Simulation summary

With PET-MAD-S 1.6 (machine-learned potential), we obtain for Sn6SSe3Te2 in C2/m a formation enthalpy of -0.35 eV per atom.
With PBEsol, we obtain for La2ScYO6 in P21/c a formation enthalpy of -3.60 eV per atom.
Calculations on SnCaO2S in P4/mmm with PBEsol yield a formation enthalpy of -1.58 eV per atom.
With PBE, we obtain for ZrAu4S4 in I-42m a formation enthalpy of -0.31 eV per atom.